Heusler Au2InLu(110) (4.9 Å film) was studied in GGA-PBEsol, where its theoretical electronic band gap equals 0.00 eV.
Ag substituting for Li in rock-salt LiCl in Fm-3m (1 in 27) was studied in r2SCAN+D3(BJ)-ATM, where its substitutional energy equals 3.20 eV.